Within DFT-r2SCAN, NiSc (Pm3̄m) is found to have an incompressibility of 117 GPa.

ScInSe₂ (Cm) was studied in DFT-PBEsol, where its mean atomic volume equals 24.3 A^3/atom.

Within WC, InBi2AsTa4O16 (P1) is found to have a theoretical band gap of 2.70 eV.

WMoPt2 (P4/mmm) (on the lattice of WMoRh2) was studied in DFT-PBEsol (remark: doubtful), where its mean carrier speed at the Fermi energy equals 3.732 10⁵ m/s.

Hf₂ZrSe₂Te₄ (P3m1) (ε_[112̄0] = -1.6%, uniaxial) was studied in r2SCAN+D3(BJ), where its mean ε_trans equals 0.306 %.

L12 AuAg₃ was studied in rVV10, where its ΔHf equals -0.05 eV per atom.

Within DFT-r2SCAN, CsK2InCl6 (R3) (+2% biaxial strain in the (0001) plane) is found to have a mean atomic volume of 35.1 A^3/atom.

GdMoN₃ (Cmcm) was studied in PBEsol+SOC, where its largest single-site spin moment (m_max) equals 6.717 Bohr magnetons and its largest orbital moment magnitude on any atom equals 0.020 Bohr magnetons.

BaEu₅Ca₂Mg₄ (I4/mmm) was studied in DFT-r2SCAN, where its ΔHf equals -0.04 eV per atom.

Sc₆Sn₂SiTe₃ (C2/m) was studied in DFT-r2SCAN, where its softest optical mode frequency at q = 0 (negative if unstable) equals 76.18 1/cm.

Within optB86b-vdW, B19 TiPt (Pmma) is found to have a N(E) within ~0.2 eV of EF of 1.032 states/eV per atom and a mean carrier speed at the Fermi energy of 3.279 10⁵ m/s.

Pd₇In (Fm3̄m) was studied in revTPSS (remark: doubtful), where its N(E) within ~0.2 eV of EF equals 1.349 states/eV per atom.

Within DFT-HSE06, AgPS (Pnma) (at p = 4.5 GPa) is found to have a theoretical band gap of 0.81 eV.

Ta₅NbN₆ (Imm2) was studied in DFT-PBEsol, where its Debye characteristic temperature from elastic data equals 562.2 K.

CdSiP₂ chalcopyrite (ε_[110] = +3.6%, uniaxial) was studied in DFT (LDA), where its mean atomic volume equals 20.8 A^3/atom.

Within DFT-PBEsol, ordered CaS₀.₇₅Se₀.₂₅ (Pm3̄m) is found to have a mean atomic volume of 23.1 A^3/atom.